Computed values

SG4 predicts that Pt6Zn2N (P4/mmm) has a cell volume per atom of 14.2 Å^3/atom.
DFT-r2SCAN predicts that CuLiNaPS₄ (#82) ((001) plane strained biaxially by +0.8%) has a strain-induced change in total energy of 0.319 meV per atom and a mean in-plane stress σ_∥ (positive = tensile) of 0.322 GPa.
GW (G₀W₀@r2SCAN) predicts that Zn₇HgS₆Te₂ (#156) ((0001) plane strained biaxially by +1%) has a calculated lowest direct band-gap energy E_dir of 1.234 eV.
DFT-r2SCAN gives AgCdScSe3 (Cm) a crystallographic density D_x of 4.949 g/cm3, a mean nearest-neighbor separation of 2.580 Å, a unit-cell parameter a of 14.13 Å, a cell length b of 4.350 Å, a lattice constant c of 6.067 Å and an interaxial angle β in the conventional cell of 115.3 degrees.
DFT-r2SCAN gives zinc-blende ZnSe (F-43m) a unit-cell parameter a of 5.665 Å, a crystallographic density D_x of 5.273 g/cm3, a mean nearest-neighbor separation of 2.453 Å, a smallest first-neighbour distance of zinc of 2.453 Å and a distance from zinc to the furthest atom in its first coordination sphere of 2.453 Å. In the lab, it shows a = 5.67 Å (298 K) and a density of 5.26 g/cm³ (300 K).
DFT-r2SCAN gives VWSiGe₃ (#38) a resistivity ρ at 300 K of 17.8 μΩ-cm.
rev-vdW-DF2 predicts that PtHf₂S₄Se₂ (#156) has a cell volume per atom of 22.1 Å^3/atom.
DFT-PBEsol gives KGeP (#156) a bulk modulus B of 39 GPa.
HSEsol predicts that In₃Zn₃Co₃Zr₂Hf (#44) ((001) plane strained biaxially by +1%) (remark: doubtful: the gap is so narrow that the bands may be crossed or inverted) has a calculated lowest direct band-gap energy E_dir of 0.378 eV.
DFT-r2SCAN gives Co₃KCs₂Se₆ (#12) ((100) biaxial strain, ε_∥ = +2.4%, ε_⊥ = 0) a strain-induced change in total energy of 9.992 meV per atom and a mean in-plane stress σ_∥ (positive = tensile) of 2.741 GPa.
HISS+SOC predicts that W₃Si₄ (#139) has a cell volume per atom of 13.5 Å^3/atom.
PET-OMat-S (machine-learned potential) predicts that Lu₄N₂S₂Se (#12) has a lowest optical phonon frequency at Γ (imaginary shown as negative) of 73.17 cm^-1.
MACE-MPA-0 (machine-learned potential) gives CoPdCu2N (P4/mmm) a ΔH_f of 0.10 eV per atom.
BEEF-vdW gives TiZrHfTeSe₅ (#1) (using the HfZrTiTeS₅ cell parameters) an electronic density of states near the Fermi level (within about 0.2 eV) of 0.245 states/eV per atom.
DD-r2SCANH predicts that LiNbO3-type zinc metastannate (ε_[0001] = +2.25%, uniaxial) has a calculated VBM–CBM gap of 3.99 eV. Measurements on unstrained ZnSnO3 (R3c) find a band gap of 3.4 eV.
SevenNet-l3i5 (machine-learned potential) predicts that PdCu2Al3 (P4/mmm) has a bulk modulus B of 122 GPa.